## AlWMo$_2$ (P4/mmm, No. 123)
LDA (VWN) results
DOS within ~0.2 eV of E$_F$: 0.942 states/eV per atom
mean Fermi speed: 3.280 10⁵ m/s

## AlMgBa (I4/mmm, No. 139), under uniaxial strain of +2% in the [110] direction
HSEsol results
DOS within ~0.2 eV of E$_F$: 0.574 states/eV per atom
strain energy: 1.951 meV per atom
uniaxial stress (tension positive): 0.924 GPa

## PbZnCu$_2$S$_4$ (I-42m, No. 121)
TASK results
DOS within ~0.2 eV of E$_F$: 0.266 states/eV per atom

## ZnZrSc (P4/nmm, No. 129), in the ScZrAl lattice
HSE06 results
DOS within ~0.2 eV of E$_F$: 0.603 states/eV per atom

## Au$_5$Nb (Cmmm, No. 65), under uniaxial strain of -2.4% in the [001] direction
HSE06 results
DOS within ~0.2 eV of E$_F$: 0.619 states/eV per atom
strain energy: 0.468 meV per atom
uniaxial stress (tension positive): -1.150 GPa

## Ti$_2$N (Pmmn, No. 59)
r²SCAN+SOC results
DOS within ~0.2 eV of E$_F$: 0.750 states/eV per atom

## Nb$_2$CuS$_5$O (P1, No. 1), uniaxial ε_[010] = +4.5%, ε$_⊥$ = 0
r²SCAN-L results
DOS within ~0.2 eV of E$_F$: 0.299 states/eV per atom

## Nb2GaC MAX phase (P63/mmc), -0.75% biaxial strain in the (0001) plane
HSE06 results
DOS within ~0.2 eV of E$_F$: 0.326 states/eV per atom
strain energy: 1.537 meV per atom
mean in-plane stress σ$_∥$ (positive = tensile): -2.579 GPa

## ZnMoNb$_2$ (P4/mmm, No. 123), under uniaxial strain of -0.75% in the [110] direction
optB88-vdW results
DOS within ~0.2 eV of E$_F$: 0.559 states/eV per atom
strain energy: 0.420 meV per atom
uniaxial stress (tension positive): -1.453 GPa

## YNiIn (P-62m)
AM05 results
DOS within ~0.2 eV of E$_F$: 0.796 states/eV per atom

## ZnHfAl (I4mm, No. 107), in the MgHfZn lattice
OFR2 results
DOS within ~0.2 eV of E$_F$: 0.542 states/eV per atom
mean Fermi speed: 5.155 10⁵ m/s

## Sn$_3$Al$_2$Ba (P6/mmm, No. 191)
optB88-vdW results
remark: doubtful
DOS within ~0.2 eV of E$_F$: 0.519 states/eV per atom

## CuZr$_4$Hf (P4/mmm, No. 123), in the HfZr$_4$Ag lattice
LDA (VWN) results
DOS within ~0.2 eV of E$_F$: 1.229 states/eV per atom

## Ga$_2$ZnMgSr (I-4m2, No. 119)
mBEEF results
DOS within ~0.2 eV of E$_F$: 0.407 states/eV per atom

## 2H-VTe2 (P63/mmc)
r²SCAN+D3(BJ) results
DOS within ~0.2 eV of E$_F$: 0.155 states/eV per atom
electron spin polarization in an energy window around E$_F$: 63.92 %
maximum local spin moment: 1.263 μB

## ordered Ge$_{0.625}$Sn$_{0.375}$ (R3m, No. 160)
N12 results
DOS within ~0.2 eV of E$_F$: 0.075 states/eV per atom